Computed values

Calculations on Ga$_{5}$AlP$_{5}$N in Cm, no. 8 with SevenNet-l3i5 (machine-learned potential) yield a formation energy from the elements of -0.4 eV/atom.

Calculations on InAlO3 in C2/m with AM05 yield a formation energy from the elements of -2.2 eV/atom.

Calculations on CoPt$_{2}$Ni in Pmmm, no. 47 with GGA-PBEsol (remark: doubtful: it includes the strain energy of another functional's geometry) yield a formation energy from the elements of -0.1 eV/atom.

Calculations on Cs$_{2}$Au$_{2}$I$_{3}$Cl$_{3}$ in Fmm2, no. 42 with DFT-LDA (remark: doubtful: it includes the strain energy of another functional's geometry) yield a formation energy from the elements of -1.0 eV/atom.